Relaxed structures from a DFT study of Al(C2H5)2(EtCp) adsorbed on Al-terminated NiAl(100)

They can include metastable forms and reference structures, such as a clean host or a free molecule. Learned potentials proposed many of the starting structures, and made any amorphous part.

A slab (Al73C11H19Ni54), relaxed in rev-vdW-DF2 with the first 72 atoms held:
157
Lattice="12.2214 0 0 0 12.2214 0 0 0 27.5" pbc="T T F"
Al 2.037 0 6
Al 6.111 0 6
Al 10.184 0 6
Al 0 2.037 6
Al 4.074 2.037 6
Al 8.148 2.037 6
Al 2.037 4.074 6
Al 6.111 4.074 6
Al 10.184 4.074 6
Al 0 6.111 6
Al 4.074 6.111 6
Al 8.148 6.111 6
Al 2.037 8.148 6
Al 6.111 8.148 6
Al 10.184 8.148 6
Al 0 10.184 6
Al 4.074 10.184 6
Al 8.148 10.184 6
Ni 0 0 7.44
Ni 4.074 0 7.44
Ni 8.148 0 7.44
Ni 2.037 2.037 7.44
Ni 6.111 2.037 7.44
Ni 10.184 2.037 7.44
Ni 0 4.074 7.44
Ni 4.074 4.074 7.44
Ni 8.148 4.074 7.44
Ni 2.037 6.111 7.44
Ni 6.111 6.111 7.44
Ni 10.184 6.111 7.44
Ni 0 8.148 7.44
Ni 4.074 8.148 7.44
Ni 8.148 8.148 7.44
Ni 2.037 10.184 7.44
Ni 6.111 10.184 7.44
Ni 10.184 10.184 7.44
Al 2.037 0 8.881
Al 6.111 0 8.881
Al 10.184 0 8.881
Al 0 2.037 8.881
Al 4.074 2.037 8.881
Al 8.148 2.037 8.881
Al 2.037 4.074 8.881
Al 6.111 4.074 8.881
Al 10.184 4.074 8.881
Al 0 6.111 8.881
Al 4.074 6.111 8.881
Al 8.148 6.111 8.881
Al 2.037 8.148 8.881
Al 6.111 8.148 8.881
Al 10.184 8.148 8.881
Al 0 10.184 8.881
Al 4.074 10.184 8.881
Al 8.148 10.184 8.881
Ni 0 0 10.321
Ni 4.074 0 10.321
Ni 8.148 0 10.321
Ni 2.037 2.037 10.321
Ni 6.111 2.037 10.321
Ni 10.184 2.037 10.321
Ni 0 4.074 10.321
Ni 4.074 4.074 10.321
Ni 8.148 4.074 10.321
Ni 2.037 6.111 10.321
Ni 6.111 6.111 10.321
Ni 10.184 6.111 10.321
Ni 0 8.148 10.321
Ni 4.074 8.148 10.321
Ni 8.148 8.148 10.321
Ni 2.037 10.184 10.321
Ni 6.111 10.184 10.321
Ni 10.184 10.184 10.321
Al 6.112 4.073 11.742
Al 4.077 6.12 11.745
Al 2.032 0.002 11.807
Al 10.183 0.025 11.781
Al 4.055 2.034 11.763
Al 8.158 2.036 11.784
Al 12.216 2.031 11.787
Al 2.027 4.055 11.762
Al 10.187 4.072 11.792
Al 8.146 6.123 11.77
Al 12.216 6.085 11.778
Al 2.044 8.15 11.755
Al 10.186 8.144 11.767
Al 6.123 8.158 11.775
Al 0.014 10.185 11.778
Al 4.089 10.186 11.787
Al 8.132 10.185 11.777
Al 6.106 12.22 11.785
Ni 10.189 10.188 13.119
Ni 6.071 2.076 13.226
Ni 4.092 4.09 13.172
Ni 8.099 4.095 13.222
Ni 2.07 6.086 13.174
Ni 6.085 6.098 13.19
Ni 10.16 6.162 13.248
Ni 12.205 8.129 13.235
Ni 8.163 12.187 13.236
Ni 12.197 12.219 13.248
Ni 4.062 0.029 13.257
Ni 1.991 2.036 13.287
Ni 0.02 3.992 13.306
Ni 4.113 8.133 13.254
Ni 8.184 8.187 13.264
Ni 2.032 10.176 13.251
Ni 6.142 10.167 13.319
Ni 10.251 2.043 13.367
Al 2.042 8.111 14.533
Al 6.121 0.035 14.602
Al 8.128 2.031 14.573
Al 4.043 2.066 14.606
Al 2.098 4.104 14.59
Al 6.09 4.092 14.619
Al 10.137 4.136 14.584
Al 0.021 6.075 14.584
Al 4.078 6.097 14.623
Al 8.111 6.132 14.61
Al 6.142 8.105 14.622
Al 4.076 10.19 14.616
Al 10.206 8.156 14.722
Al 12.217 10.167 14.681
Al 2.049 12.185 14.718
Al 10.172 12.193 14.675
Al 0.035 1.973 14.826
Al 8.176 10.188 14.752
H 0.164 3.431 16.537
C 10.284 9.12 16.519
C 9.203 10.239 16.524
C 11.661 9.84 16.641
C 9.999 11.577 16.597
C 0.023 2.399 16.922
H 0.604 8.039 16.909
Al 0.757 0.196 17.036
H 9.434 0.122 17.151
H 10.076 2.516 17.219
C 11.352 11.236 17.234
H 1.489 9.518 17.304
H 10.112 8.415 17.352
C 0.497 9.03 17.401
H 8.527 10.124 17.39
H 0.939 2.328 17.545
H 3.908 0.664 17.651
C 10.995 2.409 17.817
H 3.092 2.143 18.181
H 11.2 11.13 18.337
H 10.888 1.483 18.401
C 3.278 1.088 18.452
H 11.028 3.248 18.529
C 1.977 0.292 18.612
C 0.224 8.785 18.891
H 2.212 11.466 18.879
H 11.464 8.315 19.053
H 0.989 8.118 19.314
H 3.886 1.101 19.372
H 1.391 0.686 19.466
H 0.245 9.722 19.466

A slab (Al73C11H19Ni54), relaxed in rev-vdW-DF2 with the first 72 atoms held:
157
Lattice="12.2214 0 0 0 12.2214 0 0 0 27.5" pbc="T T F"
Al 2.037 0 6
Al 6.111 0 6
Al 10.184 0 6
Al 0 2.037 6
Al 4.074 2.037 6
Al 8.148 2.037 6
Al 2.037 4.074 6
Al 6.111 4.074 6
Al 10.184 4.074 6
Al 0 6.111 6
Al 4.074 6.111 6
Al 8.148 6.111 6
Al 2.037 8.148 6
Al 6.111 8.148 6
Al 10.184 8.148 6
Al 0 10.184 6
Al 4.074 10.184 6
Al 8.148 10.184 6
Ni 0 0 7.44
Ni 4.074 0 7.44
Ni 8.148 0 7.44
Ni 2.037 2.037 7.44
Ni 6.111 2.037 7.44
Ni 10.184 2.037 7.44
Ni 0 4.074 7.44
Ni 4.074 4.074 7.44
Ni 8.148 4.074 7.44
Ni 2.037 6.111 7.44
Ni 6.111 6.111 7.44
Ni 10.184 6.111 7.44
Ni 0 8.148 7.44
Ni 4.074 8.148 7.44
Ni 8.148 8.148 7.44
Ni 2.037 10.184 7.44
Ni 6.111 10.184 7.44
Ni 10.184 10.184 7.44
Al 2.037 0 8.881
Al 6.111 0 8.881
Al 10.184 0 8.881
Al 0 2.037 8.881
Al 4.074 2.037 8.881
Al 8.148 2.037 8.881
Al 2.037 4.074 8.881
Al 6.111 4.074 8.881
Al 10.184 4.074 8.881
Al 0 6.111 8.881
Al 4.074 6.111 8.881
Al 8.148 6.111 8.881
Al 2.037 8.148 8.881
Al 6.111 8.148 8.881
Al 10.184 8.148 8.881
Al 0 10.184 8.881
Al 4.074 10.184 8.881
Al 8.148 10.184 8.881
Ni 0 0 10.321
Ni 4.074 0 10.321
Ni 8.148 0 10.321
Ni 2.037 2.037 10.321
Ni 6.111 2.037 10.321
Ni 10.184 2.037 10.321
Ni 0 4.074 10.321
Ni 4.074 4.074 10.321
Ni 8.148 4.074 10.321
Ni 2.037 6.111 10.321
Ni 6.111 6.111 10.321
Ni 10.184 6.111 10.321
Ni 0 8.148 10.321
Ni 4.074 8.148 10.321
Ni 8.148 8.148 10.321
Ni 2.037 10.184 10.321
Ni 6.111 10.184 10.321
Ni 10.184 10.184 10.321
Al 10.183 8.16 11.743
Al 8.154 10.187 11.749
Al 6.093 0.024 11.781
Al 10.198 0.004 11.776
Al 4.083 2.026 11.792
Al 12.204 2.029 11.763
Al 8.142 2.055 11.785
Al 2.04 4.072 11.764
Al 6.112 4.076 11.794
Al 10.184 4.068 11.762
Al 0.013 6.101 11.754
Al 4.083 6.115 11.786
Al 8.145 6.104 11.752
Al 2.046 8.149 11.791
Al 6.103 8.136 11.766
Al 0.014 10.194 11.793
Al 4.047 10.184 11.768
Al 2.035 12.2 11.793
Ni 10.188 6.126 13.131
Ni 6.083 10.177 13.086
Ni 2.014 2.027 13.165
Ni 4.046 4.036 13.243
Ni 0.013 4.057 13.244
Ni 12.177 8.124 13.189
Ni 8.153 8.162 13.172
Ni 8.129 12.208 13.154
Ni 0.014 0.028 13.315
Ni 6.091 2.026 13.339
Ni 10.192 2.079 13.28
Ni 8.166 4.103 13.268
Ni 2.027 6.062 13.255
Ni 6.173 6.172 13.257
Ni 4.113 8.19 13.311
Ni 10.165 10.155 13.26
Ni 4.067 12.204 13.293
Ni 2.107 10.188 13.359
Al 8.154 2.025 14.621
Al 6.101 4.123 14.603
Al 10.201 4.143 14.614
Al 4.113 6.106 14.575
Al 12.182 6.11 14.603
Al 8.207 6.151 14.626
Al 1.997 8.091 14.579
Al 10.162 8.117 14.621
Al 12.22 10.147 14.598
Al 8.106 10.195 14.608
Al 10.139 12.218 14.564
Al 2.042 0.028 14.699
Al 4.07 2.03 14.724
Al 0.003 2.063 14.651
Al 2.043 4.073 14.67
Al 6.207 8.178 14.716
Al 4.164 10.183 14.736
Al 6.161 12.181 14.689
C 3.101 2.065 16.517
C 2.059 3.245 16.526
Al 6.239 10.202 16.569
H 3.028 10.292 16.614
C 2.23 0.78 16.653
C 0.74 2.583 16.834
C 4.046 10.003 16.947
H 3.608 7.862 17.03
H 11.919 11.675 16.997
C 0.896 1.219 17.059
H 12.096 3.147 17.191
H 10.263 1.38 17.335
H 2.293 4.014 17.282
H 2.644 12.214 17.295
H 3.793 2.153 17.374
H 4.286 10.834 17.637
C 12.128 0.295 17.694
C 3.921 8.676 17.705
H 7.222 0.468 18.183
C 10.82 0.92 18.169
H 4.872 8.359 18.159
C 6.866 10.538 18.433
H 3.171 8.746 18.51
H 7.936 10.264 18.45
H 0.43 12.037 18.543
H 10.167 0.157 18.616
H 5.633 0.09 18.863
H 10.999 1.7 18.924
C 6.693 12.003 18.865
H 6.368 9.864 19.151
H 7.076 12.187 19.883

A slab (Al73C11H19Ni54), relaxed in rev-vdW-DF2 with the first 72 atoms held:
157
Lattice="12.2214 0 0 0 12.2214 0 0 0 27.5" pbc="T T F"
Al 2.037 0 6
Al 6.111 0 6
Al 10.184 0 6
Al 0 2.037 6
Al 4.074 2.037 6
Al 8.148 2.037 6
Al 2.037 4.074 6
Al 6.111 4.074 6
Al 10.184 4.074 6
Al 0 6.111 6
Al 4.074 6.111 6
Al 8.148 6.111 6
Al 2.037 8.148 6
Al 6.111 8.148 6
Al 10.184 8.148 6
Al 0 10.184 6
Al 4.074 10.184 6
Al 8.148 10.184 6
Ni 0 0 7.44
Ni 4.074 0 7.44
Ni 8.148 0 7.44
Ni 2.037 2.037 7.44
Ni 6.111 2.037 7.44
Ni 10.184 2.037 7.44
Ni 0 4.074 7.44
Ni 4.074 4.074 7.44
Ni 8.148 4.074 7.44
Ni 2.037 6.111 7.44
Ni 6.111 6.111 7.44
Ni 10.184 6.111 7.44
Ni 0 8.148 7.44
Ni 4.074 8.148 7.44
Ni 8.148 8.148 7.44
Ni 2.037 10.184 7.44
Ni 6.111 10.184 7.44
Ni 10.184 10.184 7.44
Al 2.037 0 8.881
Al 6.111 0 8.881
Al 10.184 0 8.881
Al 0 2.037 8.881
Al 4.074 2.037 8.881
Al 8.148 2.037 8.881
Al 2.037 4.074 8.881
Al 6.111 4.074 8.881
Al 10.184 4.074 8.881
Al 0 6.111 8.881
Al 4.074 6.111 8.881
Al 8.148 6.111 8.881
Al 2.037 8.148 8.881
Al 6.111 8.148 8.881
Al 10.184 8.148 8.881
Al 0 10.184 8.881
Al 4.074 10.184 8.881
Al 8.148 10.184 8.881
Ni 0 0 10.321
Ni 4.074 0 10.321
Ni 8.148 0 10.321
Ni 2.037 2.037 10.321
Ni 6.111 2.037 10.321
Ni 10.184 2.037 10.321
Ni 0 4.074 10.321
Ni 4.074 4.074 10.321
Ni 8.148 4.074 10.321
Ni 2.037 6.111 10.321
Ni 6.111 6.111 10.321
Ni 10.184 6.111 10.321
Ni 0 8.148 10.321
Ni 4.074 8.148 10.321
Ni 8.148 8.148 10.321
Ni 2.037 10.184 10.321
Ni 6.111 10.184 10.321
Ni 10.184 10.184 10.321
Al 6.104 0.018 11.78
Al 0.003 2.034 11.772
Al 4.079 2.024 11.778
Al 8.133 2.052 11.783
Al 2.025 4.064 11.777
Al 6.123 4.073 11.782
Al 10.176 4.074 11.787
Al 4.078 6.112 11.767
Al 8.137 6.114 11.778
Al 12.212 6.1 11.765
Al 2.04 8.141 11.784
Al 6.117 8.148 11.772
Al 10.194 8.151 11.768
Al 4.082 10.195 11.774
Al 8.157 10.191 11.755
Al 12.217 10.179 11.758
Al 2.041 12.218 11.784
Al 10.184 12.217 11.751
Ni 10.186 2.017 13.216
Ni 4.079 4.073 13.18
Ni 2.057 6.089 13.207
Ni 10.163 6.119 13.226
Ni 4.077 8.136 13.231
Ni 0.014 8.163 13.229
Ni 8.178 8.196 13.212
Ni 2.031 10.158 13.23
Ni 6.145 10.187 13.231
Ni 8.178 12.216 13.186
Ni 12.189 12.189 13.191
Ni 4.063 0.008 13.306
Ni 2.048 2.044 13.265
Ni 6.084 2.091 13.344
Ni 12.215 4.04 13.302
Ni 8.124 4.095 13.323
Ni 6.07 6.104 13.263
Ni 10.191 10.193 13.259
Al 10.179 0.006 14.632
Al 8.166 2.014 14.609
Al 12.217 1.978 14.617
Al 10.177 4.071 14.631
Al 0 6.126 14.556
Al 8.14 6.181 14.607
Al 10.206 8.148 14.626
Al 6.129 8.151 14.603
Al 0.011 10.181 14.629
Al 4.082 10.169 14.593
Al 8.157 10.205 14.632
Al 1.988 12.197 14.623
Al 6.151 12.22 14.577
Al 4.044 2.047 14.671
Al 2.03 4.082 14.666
Al 6.083 4.131 14.696
Al 4.028 6.14 14.707
Al 2.026 8.141 14.716
C 2.889 4.083 16.512
C 3.997 5.2 16.561
C 5.343 4.407 16.656
C 3.644 2.796 16.799
H 6.84 2.013 17.045
C 4.988 3.066 17.08
H 3.134 1.919 17.209
H 6.152 4.893 17.219
Al 2.664 7.502 17.16
H 5.044 0.21 17.297
H 2.117 4.244 17.281
H 3.918 5.743 17.532
H 5.014 8.583 17.511
C 5.969 2.144 17.726
H 0.661 5.93 17.695
H 3.332 10.467 17.865
C 4.122 8.434 18.147
C 5.436 0.783 18.155
C 1.263 6.645 18.287
H 0.557 7.467 18.523
H 6.234 0.18 18.612
H 6.387 2.686 18.595
C 3.631 9.79 18.685
H 4.62 0.88 18.886
H 4.454 7.797 18.988
H 2.749 9.676 19.338
H 4.401 10.316 19.273
H 2.443 5.153 19.39
C 1.755 5.993 19.588
H 0.929 5.594 20.2
H 2.305 6.713 20.215

A slab (Al73C11H19Ni54), relaxed in rev-vdW-DF2 with the first 72 atoms held:
157
Lattice="12.2214 0 0 0 12.2214 0 0 0 27.5" pbc="T T F"
Al 2.037 0 6
Al 6.111 0 6
Al 10.184 0 6
Al 0 2.037 6
Al 4.074 2.037 6
Al 8.148 2.037 6
Al 2.037 4.074 6
Al 6.111 4.074 6
Al 10.184 4.074 6
Al 0 6.111 6
Al 4.074 6.111 6
Al 8.148 6.111 6
Al 2.037 8.148 6
Al 6.111 8.148 6
Al 10.184 8.148 6
Al 0 10.184 6
Al 4.074 10.184 6
Al 8.148 10.184 6
Ni 0 0 7.44
Ni 4.074 0 7.44
Ni 8.148 0 7.44
Ni 2.037 2.037 7.44
Ni 6.111 2.037 7.44
Ni 10.184 2.037 7.44
Ni 0 4.074 7.44
Ni 4.074 4.074 7.44
Ni 8.148 4.074 7.44
Ni 2.037 6.111 7.44
Ni 6.111 6.111 7.44
Ni 10.184 6.111 7.44
Ni 0 8.148 7.44
Ni 4.074 8.148 7.44
Ni 8.148 8.148 7.44
Ni 2.037 10.184 7.44
Ni 6.111 10.184 7.44
Ni 10.184 10.184 7.44
Al 2.037 0 8.881
Al 6.111 0 8.881
Al 10.184 0 8.881
Al 0 2.037 8.881
Al 4.074 2.037 8.881
Al 8.148 2.037 8.881
Al 2.037 4.074 8.881
Al 6.111 4.074 8.881
Al 10.184 4.074 8.881
Al 0 6.111 8.881
Al 4.074 6.111 8.881
Al 8.148 6.111 8.881
Al 2.037 8.148 8.881
Al 6.111 8.148 8.881
Al 10.184 8.148 8.881
Al 0 10.184 8.881
Al 4.074 10.184 8.881
Al 8.148 10.184 8.881
Ni 0 0 10.321
Ni 4.074 0 10.321
Ni 8.148 0 10.321
Ni 2.037 2.037 10.321
Ni 6.111 2.037 10.321
Ni 10.184 2.037 10.321
Ni 0 4.074 10.321
Ni 4.074 4.074 10.321
Ni 8.148 4.074 10.321
Ni 2.037 6.111 10.321
Ni 6.111 6.111 10.321
Ni 10.184 6.111 10.321
Ni 0 8.148 10.321
Ni 4.074 8.148 10.321
Ni 8.148 8.148 10.321
Ni 2.037 10.184 10.321
Ni 6.111 10.184 10.321
Ni 10.184 10.184 10.321
Al 2.037 8.147 11.74
Al 4.074 10.189 11.748
Al 2.032 0.011 11.771
Al 0.018 2.042 11.78
Al 4.058 2.033 11.784
Al 8.136 2.042 11.773
Al 2.037 4.072 11.785
Al 6.113 4.071 11.8
Al 10.184 4.097 11.781
Al 4.084 6.106 11.766
Al 8.147 6.114 11.792
Al 12.206 6.108 11.782
Al 6.119 8.128 11.758
Al 10.178 8.146 11.791
Al 0.005 10.2 11.767
Al 8.152 10.158 11.778
Al 6.108 12.218 11.764
Al 10.193 12.22 11.764
Ni 10.185 2.043 13.119
Ni 6.114 2.02 13.24
Ni 12.199 4.048 13.249
Ni 4.078 4.089 13.241
Ni 8.165 4.081 13.246
Ni 2.053 6.151 13.226
Ni 0.046 8.168 13.2
Ni 4.046 8.154 13.187
Ni 6.083 10.15 13.183
Ni 2.069 10.168 13.196
Ni 10.21 10.234 13.244
Ni 8.181 12.216 13.208
Ni 12.2 0.046 13.268
Ni 2.009 2.032 13.329
Ni 6.136 6.095 13.275
Ni 10.11 6.108 13.342
Ni 8.132 8.086 13.342
Ni 4.058 12.199 13.254
Al 4.084 2.036 14.616
Al 2.028 4.115 14.608
Al 4.083 6.118 14.611
Al 12.214 6.116 14.582
Al 2.045 8.163 14.624
Al 6.046 8.155 14.555
Al 10.24 8.205 14.585
Al 0.036 10.199 14.597
Al 4.076 10.169 14.628
Al 8.134 10.188 14.587
Al 2.017 12.184 14.587
Al 6.128 12.175 14.571
Al 10.185 0.011 14.717
Al 8.138 2.011 14.655
Al 6.091 4.04 14.709
Al 10.178 4.046 14.688
Al 12.175 2.054 14.764
Al 8.086 6.069 14.831
C 10.111 0.97 16.51
C 8.73 1.68 16.576
C 11.183 2.112 16.578
C 10.331 3.432 16.616
H 9.254 6.938 16.766
C 8.271 6.436 16.898
Al 7.34 4.182 17.044
H 7.258 8.368 16.969
H 1.459 0.722 17.114
H 7.972 1.059 17.087
C 8.98 3.041 17.241
H 10.861 4.22 17.183
H 10.246 0.27 17.355
H 6.25 7.021 17.547
C 7.277 7.416 17.531
H 8.591 5.69 17.665
C 12.077 2.019 17.825
C 0.722 0.768 17.94
H 0.51 2.91 17.857
H 0.126 12.064 17.895
H 9.122 2.894 18.34
H 5.346 5.081 18.45
C 6.159 4.358 18.634
H 7.551 7.673 18.567
H 11.426 2.085 18.722
H 5.653 3.374 18.7
H 1.293 0.76 18.88
H 7.363 5.65 19.943
C 6.873 4.663 19.959
H 7.656 3.92 20.178
H 6.181 4.667 20.817
